First-principles data

formula & space group & case & measured & functional & result \\
\hline
CuAl3O6 & Pna21 & - & - & r2SCAN & net spin moment 0.0 μB per atom \\
(114)-oriented LiTa$_{3}$Ru$_{4}$ surface & I4/mmm & - & - & r2SCAN & WF 4.6 eV \\
Sr$_{2}$La$_{2}$SiTe$_{2}$Se & R$\bar{3}$m & - & - & G₀W₀@r2SCAN (with r2SCAN's spin-orbit coupling added) & calculated lowest direct G₀W₀ quasiparticle gap including SOC 0.39 eV; calculated E$_{g}$,dir − E$_{g}$ (G0W0+SOC) 0.15 eV \\
Ga$_{2}$AlSe$_{2}$S$_{2}$ & P$\bar{3}$m1 & - & - & r2SCAN+rVV10 & calculated band gap 1.8 eV \\
RhAu$_{2}$Al$_{2}$ & I4/mmm & - & - & r2SCAN & bulk modulus 170 GPa \\
Sn$_{2}$(BF$_{4}$)F$_{3}$ & Pnma & - & - & r2SCAN+rVV10 & shear modulus G 6 GPa; Young's modulus E 17 GPa \\
CaZnWO$_{5}$ & C2/m & - & - & r2SCAN & volume per atom 17 A^3/atom \\
CdAlSbSe & R3m & - & - & r2SCAN+rVV10 & net spin moment 0.0 μB per atom \\
calcium fluoride (CaF$_{2}$) & P$\bar{6}$2m & - & CaF2 (Fm-3m): surface energy 0.45 J/m² (298 K) & r2SCAN+rVV10 & weighted surface energy γ̄ (Wulff shape) 0.90 J/m²; area fraction of the dominant facet family in the Wulff shape 38 %; equilibrium morphology flatness 1; elongation ratio of the Wulff shape 1.06; Wulff crystal sphericity 0.95; nanoparticle formation energy (size 5 nm) -4.172 eV atom⁻¹ \\
CaYFe2O6 & P21/m & - & - & r2SCAN+U & net spin moment 0.0 μB per atom \\
Co$_{4}$AlN$_{5}$ & I$\bar{4}$ & - & - & r2SCAN & net spin moment 0.0 μB per atom \\
NiTi$_{9}$O$_{15}$ & P$\bar{1}$ & - & - & r2SCAN & bulk modulus 225 GPa \\
Sn$_{2}$Nb$_{5}$O$_{12}$ & P$\bar{1}$ & - & - & r2SCAN & volume per atom 14 A^3/atom \\
Mg$_{2}$SnSe$_{4}$ & Fd$\bar{3}$m & - & - & r2SCAN+rVV10 & net spin moment 0.0 μB per atom \\
NiTi$_{4}$S$_{8}$ & F$\bar{4}$3m & - & - & r2SCAN & heat of formation -1.4 eV atom⁻¹ \\
(103)-oriented Mg$_{2}$In$_{12}$Sn$_{10}$PTe$_{23}$ surface & Imm2 & - & - & r2SCAN+rVV10 & specific surface energy 0.4 J/m² \\
Fe6CoAl & P4/mmm & - & - & r2SCAN & maximum on-site magnetic moment 2.81 μB; saturation magnetization 2.15 T; unsigned degree of spin polarisation at E$_{F}$ 22 %; min(E$_{non}$-FM) − E$_{FM}$ 202 meV per magnetic atom \\
FeCo$_{2}$C & P$\bar{3}$m1 & - & - & r2SCAN & heat of formation 0.2 eV atom⁻¹ \\
Sr$_{2}$Be(SO$_{4}$)(OH)$_{2}$F$_{2}$ & C2 & - & - & HSEsol & heat of formation -2.5 eV atom⁻¹ \\
PtGaAl & F-43m & - & - & r2SCAN & heat of formation -0.8 eV atom⁻¹ \\
SrRh$_{4}$Si$_{3}$ & P4/mmm & - & - & r2SCAN & bulk modulus 100 GPa \\
(021)-oriented MnTi$_{2}$O$_{4}$ surface & Pnnm & - & - & r2SCAN & WF 3.5 eV \\
CuBS$_{2}$ & Pna2$_{1}$ & - & - & r2SCAN & crystal density 4.08 g/cm^3; signed distance to the hull of all other phases (positive above) 17 meV atom⁻¹; E$_{coh}$ per atom 4.43 eV atom⁻¹ \\
(001)-oriented AlZr$_{2}$SiTe$_{2}$ surface & P$\bar{4}$m2 & - & - & r2SCAN & WF 4.9 eV \\
BaSr$_{3}$B$_{8}$S$_{16}$ & P222 & - & - & r2SCAN & shear modulus G 26 GPa; Young's modulus E 67 GPa \\
Cu2ZnSiTe2Se2 & C2 & - & - & r2SCAN & net spin moment 0.0 μB per atom \\
(10$\bar{1}$1)-oriented V$_{9}$N$_{4}$ surface & R$\bar{3}$m & - & - & r2SCAN & WF 4.4 eV \\
strontium hexagallate (SrGa$_{12}$O$_{19}$) & P6$_{3}$mc & - & - & HSE06 & calculated minimum direct band gap 3.98 eV \\
In3GaGe10N16 & P1 & - & - & r2SCAN & net spin moment 0.0 μB per atom \\
Hf10TlGa3C6Bi & P3m1 & - & - & r2SCAN & net spin moment 0.0 μB per atom \\
GaS$_{2}$ & P$\bar{1}$ & Zn-on-Ga substitution & - & r2SCAN+rVV10, against HSE06's band edges & depth ΔE of the deepest defect level from the closer of E$_{c}$ and E$_{v}$ 1.01 eV; E$_{A}$ − E$_{V}$ of the dopant 1.01 eV \\
AgCu$_{2}$AsS$_{4}$ & I$\bar{4}$ & - & - & an optimally tuned hybrid with spin-orbit coupling & calculated band gap 1.2 eV \\